Computed values

r²SCAN gives LiK5O2Po (No. 123) a wavenumber of the lowest-lying optical phonon at the Brillouin zone centre (negative if imaginary) of 68.51 cm⁻¹, a mean high-frequency relative permittivity of 3.321 and a directionally averaged long-wavelength refractive index of 1.823.
GGA-PBEsol gives SnZnZr (No. 194) a density of states within about 0.2 eV of the Fermi energy of 0.796 states/eV per atom, an unscreened plasma energy averaged over polarisation directions of 4.233 eV, a Drude ħω_p (ab-plane component) of 3.702 eV, a Drude plasma frequency for light polarized along c of 5.134 eV, a directionally averaged resistivity–mean free path product of 11.50 10⁻¹⁶ Ω m² and a (ρλ)_ab of 15.31 10⁻¹⁶ Ω m².